Computed values

According to SevenNet-0 (machine-learned potential), MgCd3S2Se2 (Amm2) has a formation enthalpy of -0.80 eV atom⁻¹.